Crystal; Space group; System; Method; Remark; Result
ZrN; Fm-3m, cubic; freestanding 3.04-nm-thick (111)-oriented thin film, 23 atomic planes, both outermost planes Zr, [10-1] transport at 300 K, from projections onto atom-centered spheres; r2SCAN meta-GGA; "magnetic here, unlike the bulk, perhaps spuriously; functionals differ widely on its moments"; G_surf/G_total (ballistic, surface states having over 75% of their weight within 5 Å of the surface) 6 %
surface reaction HI_ad → H_ad + I_ad on Mo(110) in the presence of 6.2 preadsorbed Br per nm²; -; slab cell with a surface area of 1.12 nm²; r2SCAN+rVV10//rev-vdW-DF2; "the same calculation in rev-vdW-DF2 missed its lab check on clean surfaces' barriers; the saddle is mainly another motion than the bond's breaking; the clean surface's value is doubtful"; coverage-induced shift of the transition-state energy from its clean-surface value, both relative to the gas phase 0.42 eV
Ge; -; Ru(Ge) center; r2SCAN with HSE06 band edges; "an unsure finite-size correction; unreliable, as a larger cell changes the relaxation energy greatly; this method missed its lab check on levels"; reorganization energy for hole capture by the q = -1 defect 0.17 eV
Ni interstitial in a-MgAl2O4; -; total charge +1, E_F halfway between the band edges, sample mean over cells with the metal at each cell's lowest-energy site; PBEsol on r2SCAN geometries; "not checked against measurements; a learned potential made the glass"; "solution energy with bulk nickel as the reference state 1.90 eV; solution energy relative to a free Ni atom -3.56 eV"
HfO2; Pca21; La on Hf's site next to La on Hf's site, charge -1, spin 1/2, about C1 symmetry; HSE06 hybrid DFT; "this charge is never the stable one; the defect's images may have set the spin's place; the electron may be partly the host's own"; "N↑ − N↓ summed over all Hf atoms -0.04 electrons; N↑ − N↓ summed over all La atoms 0.01 electrons; N↑ − N↓ summed over all O atoms 1.03 electrons"
gaseous InH(OEt); -; name: ethoxohydridoindium; binary-encounter-Bethe (BEB) theory on G0W0 levels//ωB97X-D3(BJ); not checked against measurements; electron energy at the ionization cross section maximum 77 eV
Re; P6_3/mmc, hexagonal; V substituting for Re at the I2 intrinsic stacking fault on (0001); r2SCAN meta-GGA; not checked against measurements; segregation energy at the site closest to the fault plane (negative = bound) -0.376 eV
missing arsenic atom near the interface of In0.5Ga0.5P coherently grown on GaAs(001); -; 4.9 Å from the interface 1 plane, in GaAs, coordinated to 4 Ga; HSE06 hybrid DFT; "one site in one model; this method missed its lab check"; "(+1/-1) charge transition level above the VBM of GaAs 0.70 eV; E_C − E_t (+1/-1, GaAs) 0.55 eV; (+1/-1) charge transition level above the VBM of In0.5Ga0.5P 1.06 eV; E_C − E_t (+1/-1, In0.5Ga0.5P) 0.70 eV"
beta-Ga2O3; C2/m; C on O's site, threefold (two tetrahedral Ga neighbors) O site, neutral, C relaxed off the site; r2SCAN + T-matrix; not checked against measurements; f_res,min from the phonon scattering phase shifts, sharp or broad resonance 5.8 THz
zircon (ZrSiO4); -; Al(Si)–Al(Si) center, charge -1, spin 1/2, about Cs symmetry, nucleus: Al with 4 O at 1.73 Å, part of the defect, 3.3 Å from the atom with the most spin; r2SCAN on HSE06 geometries; this charge is never the stable one; "e²qQ/h of ²⁷Al -9.26 MHz; N↑ − N↓ in the atom's Voronoi cell -0.002 electrons"
gas-phase dissociation YCl2(NHtBu)⁻ → YCl(NHtBu)⁻ + Cl; -; -; ωB97M-V//ωB97X-D3(BJ); not checked against measurements; 0 K dissociation energy 5.25 eV
H interstitial close to the Ge(001)/Al2O3 interface; -; 2.2 Å into the amorphous Al2O3 from interface 2, the lower (001) face of Ge against Al2O3, bonded to 1 O at charge +1, bonded to 1 O at charge -1; r2SCAN meta-GGA; "one site in one model; shallow levels aren't counted"; equilibrium charge state for any Fermi level position in the Ge gap 1 e
isolated Rh(ads) at step B (triangular microfacet) of Al(111); -; -; r2SCAN+rVV10; "this method missed its lab check on metal adatoms; one such structure, met by chance"; adsorption energy from the free atom, once it has entered or rearranged the surface -7.347 eV
Rh(PF3)* decomposition to Rh* + PF3* on Rh(111) in the presence of 6.0 preadsorbed P per nm²; -; slab cell with a surface area of 1.01 nm²; RPBE//rev-vdW-DF2; the barrier may be too high, as the path starts above the reactants' lowest state; barrier height from the adsorbed reactant to the transition state 1.35 eV
α-Al2O3; R-3c, rhombohedral; Cl(O)–Zn(Al) center, charge +1, spin 1/2, about C1 symmetry, nucleus: Al with 6 O at 1.82 to 2.01 Å, 1.87 Å from the atom with the most spin; DD-PBE0 on HSE06 geometries; the isotropic part lacks core polarization; "a_iso(²⁷Al) -27.6 MHz; ²⁷Al anisotropic hyperfine constant b (A∥ = a + 2b) 1.18 MHz"
bare Ir(111); -; "C atom (bonded to H, 2 C and Ir; one of 5 alike) of intact adsorbed (1,5-cyclooctadiene)(ethylcyclopentadienyl)iridium, coverage 0.63 per nm²"; RPBE ΔSCF on r2SCAN+rVV10 geometries; "its lab check passed, but had no case like this; partly dissociated, with a bond stretched by over 18%"; C 1s BE (vs. E_F, one-point calibration to experiment) 283.53 eV
amorphous Ga-Zn oxide (Ga:Zn = 1:2); -; "Zn atom (neighbours O at 1.97, 2.07 and 2.08 Å; nearest metal Ga at 2.85 Å; 3.69 Å from the defect) with the most spin in its sphere at an O vacancy holding one H (charge 0; as H on metal; the missing O was bonded to 1 Ga and 3 Zn; nearest metals Ga at 1.7 Å, Zn at 2.0 Å, Zn at 2.8 Å, Zn at 3.1 Å and Ga at 3.5 Å)"; LAK on r2SCAN geometries; "not checked against measurements; a learned potential made the glass; the structure isn't a minimum in HSE06; it may ionize in a larger cell; the isotropic part lacks core polarization; this form is never the stable one in HSE06"; "⁶⁷Zn isotropic hyperfine parameter A_iso 720 MHz; ⁶⁷Zn hyperfine principal value (smallest in magnitude) 710 MHz; intermediate-magnitude principal value of the ⁶⁷Zn hyperfine tensor 710 MHz; ⁶⁷Zn HFC tensor principal value of greatest magnitude 739 MHz"
single Ni impurity atom in densified SiO2 glass; -; total charge +2, E_F halfway between the band edges, sample mean over cells with the metal at each cell's lowest-energy site; PBEsol on r2SCAN geometries; "not checked against measurements; the glass is a bond-switching model"; "solution energy with bulk nickel as the reference state 4.55 eV; solution energy relative to a free Ni atom -0.91 eV"
reaction Ta(NH2)Cp2* → Ta(NH2)(Cp)* + (Cp)* on N-terminated ε-TaN(10-11); -; -; r2SCAN+rVV10//rev-vdW-DF2; the same calculation in rev-vdW-DF2 missed its lab check; barrier height from the adsorbed reactant to the transition state 0.22 eV
Au at the coincidence interface of Ru(0001) with Ti-terminated TiN(111); -; substituting for Ru 1.2 Å from the interface plane, one solute atom per 1.01 nm², matched at 16:13 surface cells, rotated by 13.9°, TiN strained by 0.3% and 0.3%; r2SCAN meta-GGA; "not checked against measurements; an idealized interface, with no sites tried inside the TiN"; segregation energy ΔE_seg from a bulk Ru substitutional site (negative if bound) -0.73 eV
a-InGaZnO (In:Ga:Zn = 3:1:1); -; "O atom (bonded to 3 In and 1 Zn; 3.13 Å from the defect) at an O vacancy (charge 0; the missing O was bonded to 2 In and 1 Ga; nearest metals In at 1.4 Å, Ga at 1.8 Å, In at 2.9 Å, In at 3.3 Å and Zn at 3.5 Å)"; HSE06 on r2SCAN geometries; "such values missed their lab check; a learned potential made the glass; includes a lasting rearrangement of the glass"; ¹⁷O C_Q 2.71 MHz
wurtzite AlN; P63mc; P on N's site, net spin 1 μB at charge +3 and 0 μB at charge +2; DD-r2SCAN; "the same atoms are lower as another defect; such barriers missed their lab check, and real ones can be far lower"; "height of the crossing point above the initial-state minimum in the configuration coordinate diagram, hole capture at q = +2 0.00 eV; Marcus barrier for hole capture in charge state +2 0.01 eV"
Zn_2 on the (101) surface of α-cristobalite SiO2 bearing 4.9 F atoms per nm²; -; minimum-energy configuration found, non-reacted with the surface; HSE06+D3(BJ)//r2SCAN+rVV10; the same calculation in r2SCAN+rVV10 missed its lab check; "energy released per atom when isolated adatoms aggregate into the cluster (positive if exothermic) 0.02 eV; energy cost of splitting off one atom as an isolated adatom 0.04 eV; average energy per atom needed to remove all atoms of the cluster from the surface to vacuum as free atoms 0.26 eV"
adsorbed CH3N(CH2)CH2CH2N on Al-terminated Ni2Al3(10-11); -; -; r2SCAN+rVV10//rev-vdW-DF2; the same calculation in rev-vdW-DF2 missed its lab check; formation energy E_f with respect to gaseous CH4, NH3 and H2 1.97 eV
4H-SiC; P6_3mc, hexagonal; pair made of C-site F and Si-site vanadium, 4H polytype, charge +3, spin 1/2, on the quasi-cubic site of C and the quasi-cubic site of Si, about C1 symmetry, nucleus: Si with 4 C at 1.86 to 1.90 Å, 3.23 Å from the atom with the most spin; DD-PBE0 on HSE06 geometries; -; N↑ − N↓ in the atom's Voronoi cell 0.005 electrons
ordered GeSe0.75S0.25; P-1, triclinic; P(Se) center, ordered alloy, Wyckoff site 2i with 3 Ge neighbors at an average distance of 2.56 Å, chemical potentials of the pure elements; r2SCAN+rVV10 with HSE06 band edges; not checked against measurements; "defect formation energy E^f for a mid-gap Fermi level 0.82 eV; thermodynamically stable charge state at E_F = E_VBM + E_g/2 -1 e"
isolated Co adatom on a pseudomorphic Rh monolayer on Cu(111); -; -; RPBE; "the same calculation in r2SCAN+rVV10 missed its lab check on metal adatoms; the added element's arrangement is assumed"; adatom adsorption energy, E_ads = E(slab+atom) − E(slab) − E(atom) -3.133 eV
the reaction SiH4* + I* → SiH3* + HI* on Si-terminated hexagonal MoSi2(10-11); -; -; optB88-vdW//rev-vdW-DF2; "the same calculation in rev-vdW-DF2 missed its lab check; the surface itself rearranges; only an estimate, as no saddle converged"; reaction barrier referenced to the separately adsorbed reactants 1.56 eV
F on O's site in amorphous Ga-Zn oxide (Ga:Zn = 1:1); -; at an O site originally bonded to Ga at 1.85 Å, Ga at 1.89 Å, Zn at 2.12 Å, Zn at 2.25 Å, Fermi level at the conduction band minimum, against ½F2 and ½O2; HSE06 hybrid DFT; "a learned potential made the glass; not checked against measurements; one site in one model"; "E_f (q = +1) -0.06 eV; E_f (q = -1) 0.37 eV"
Cl loss from AlCl3* to give AlCl2* and Cl* on the Al-terminated (110) facet of Al3Ti already carrying 6.4 I adatoms per nm²; -; slab cell with a surface area of 1.4 nm²; rev-vdW-DF2; "this method missed its lab check on clean surfaces' barriers; the layer has a lower arrangement that the search missed; the saddle has no imaginary mode on a rigid slab; getting through the layer probably has a higher barrier; the saddle is mainly another motion than the bond's breaking; it binds differently on the clean surface"; coverage-induced shift of the transition-state energy from its clean-surface value, both relative to the gas phase 2.42 eV
gaseous AsF; -; name: arsenic monofluoride; G0W0@ωB97X-D3(BJ)//ωB97X-D3(BJ); not checked against measurements; "ionisation energy of occupied level 7, counted from the highest, degenerate levels grouped 20.4 eV; ionisation energy of occupied level 8, counted from the highest, degenerate levels grouped 36.4 eV"
a 4-atom Mg cluster on bare MgO(100); -; unreacted with the surface; DFT (PBEsol); "the same calculation in r2SCAN+rVV10 missed its lab check; a larger cell may hold a lower, longer shape"; energy change on going from the flat-lying to the heaped or upright form -0.34 eV